ZnCd2Hg3S3Te3 (Cm, no. 8) / HSE06 / theoretical gap between filled and empty levels: 0.184 eV
ordered Sr2Hg0.5Cd0.5Ge (R-3m, no. 166), neutral Va(Sr) (next to 1 Cd, 4 Ge and 3 Hg), supercell of 32 atoms / PBE / theoretical gap between filled and empty levels: 0.000 eV